Calculated properties

r²SCAN gives Te(P) (site 3 of 4) in tetragonal Hf4Ni3P8 in No. 115 (doped with 12.5% tellurium) a density of electronic states g(E) within roughly 0.4 eV on either side of the Fermi level of 0.389 states/eV per atom. HSE06 gives a neutral Ga-on-Ru antisite (14-fold site) in Zr3Ru4Ga in R-3m (32-atom cell, from the pure elements) (remark: doubtful: it includes the strain energy of another functional's geometry) an E_f of 0.73 eV. GGA-PBEsol gives Si(Al) (site 2 of 3) in monoclinic In4Al3P3As4 in No. 8 (1-in-9 replacement) a calculated E_LUMO − E_HOMO of 0.000 eV. LDA gives a freestanding sheet of monoclinic PbGeI4 in No. 12 (number of layers: 3) a CBM depth below vacuum of 4.28 eV.